Calculations on an O atom (bonded to 1 In, 1 Ga and 1 Zn at 1.86 to 2.02 Å) in non-crystalline InGaZnO$_4$ (quenched structure 2, no defects) with r²SCAN (remark: such values missed their lab check; a learned potential made the glass) yield a ¹⁷O quadrupolar coupling constant C_Q of 5.10 MHz and a η$_Q$ of 0.63.